Calculated properties

| compound | space group | method | result |
|---|---|---|---|
| orthorhombic Sc4CCl6 | Pbam | DFT-r2SCAN | spectral width of the indefinite-permittivity range 0.49 eV; average interband ε₂ between 800 and 2500 nm 1.3 |
| Sr2MnO3Cl | P4/nmm | r²SCAN+U | absolute value of the nuclear quadrupole coupling constant of chlorine 0.466 MHz; highest Cl NQR frequency 0.233 MHz |
| Zn2Ga5Al4 | P-1 | DFT-r2SCAN | number of 3d electrons per zinc atom in filled states 9.9; centroid of the occupied Zn 3d PDOS (E_F = 0) -7.92 eV; number of 4s electrons per gallium atom in filled states 1.2; centroid of the occupied Ga 4s PDOS (E_F = 0) -5.59 eV; number of 4p electrons per gallium atom in filled states 2.0; centroid of the occupied Ga 4p PDOS (E_F = 0) -4.57 eV |
| cubic ScZrCoCu | F-43m | DFT-r2SCAN | bare Drude plasma energy 4.48 eV; lowest bulk plasmon energy 13.94 eV; −ε_1/ε_2 at 633 nm 0.23; fraction of incident sunlight absorbed by an opaque specimen 44 %; daylight transmittance of a 10 nm film 36 %; average interband ε₂ between 800 and 2500 nm 26 |
| tetragonal HfTi2In | P4/mmm | DFT-r2SCAN | formation energy from the elements -0.18 eV atom⁻¹ |
| rhombohedral Y8P3OS4 | R-3m | DFT-r2SCAN | λ at the reflectance dip 530 nm; reflectivity at the dip wavelength 6 % |
| double perovskite Cs2AgScBr6 | - | r²SCAN+rVV10 | mean Bader effective charge Q_B of Cs 0.86 e; mean Bader effective charge Q_B of Ag 0.57 e; mean Bader effective charge Q_B of Sc 1.91 e; mean Bader effective charge Q_B of Br -0.70 e |
| orthorhombic MnTiN2 | Pnma | DFT-r2SCAN | volume 11.1 Å³/atom |
| tetragonal Y5Ag2In | I4/mcm | DFT-r2SCAN | bulk modulus 55.6 GPa |
| orthorhombic LiCdPaS4 | Imma | DFT-r2SCAN | E_hull 31 meV atom⁻¹; atomisation energy per atom 4.41 eV atom⁻¹; volumetric mass density 4.75 g/cm³; formation energy with SOC -1.443 eV atom⁻¹ |
| hexagonal InTa4S8 | P6_3/mmc | DFT-r2SCAN | mean Bader effective charge Q_B of In 0.80 e; mean Bader effective charge Q_B of Ta 1.81 e; mean Bader effective charge Q_B of S -1.00 e |
| NaBaCe2(CO3)4F | P63/mmc | r²SCAN+U | average volume of sodium atoms by Bader partitioning 8.0 Å³; average volume of barium atoms by Bader partitioning 24.5 Å³; average volume of cerium atoms by Bader partitioning 16.7 Å³; average volume of carbon atoms by Bader partitioning 3.1 Å³; average volume of oxygen atoms by Bader partitioning 13.8 Å³; average volume of fluorine atoms by Bader partitioning 14.8 Å³ |
| monoclinic Fe2V(PO4)3 | C2/c | r²SCAN+U | number of 2p electrons per oxygen atom in filled states 5.1; barycentre of the filled part of the O 2p band referenced to the valence band edge E_v -3.39 eV |
| triclinic Fr6NiSi2O8 | P-1 | r²SCAN+U | E_hull 12 meV atom⁻¹; volumetric mass density 6.77 g/cm³; formation energy with SOC -2.149 eV atom⁻¹ |
| Ti2NiSb | P21/m | DFT-r2SCAN | calculated fundamental gap including spin–orbit effects 0.00 eV |
| Sr3In2O5Br2 | I4/mmm | r²SCAN + SOC | valence-band spin-splitting energy 0.00 meV; linear spin-splitting coefficient for holes 0.00 eV Å; spin-orbit-induced spin splitting in the conduction band 0.00 meV; conduction band spin splitting parameter α_c 0.00 eV Å |